{"formula": "Si2N2O", "sg": "Cmc21", "case": "Sb on Si's site, charge 0, spin 1/2, about C1 symmetry, nucleus: N with 2 Si at 1.71 to 1.72 Å and 1 Sb at 2.02 Å, 2.02 Å from the atom with the most spin", "xc": "DD-PBE0 on HSE06 geometries", "¹⁴N isotropic hyperfine coupling constant [MHz]": 6.94, "b(¹⁴N) in A∥ = a + 2b [MHz]": 1.01, "¹⁴N NQCC [MHz]": -2.87, "spin-up minus spin-down electron count in the atom's Voronoi cell [electrons]": 0.016}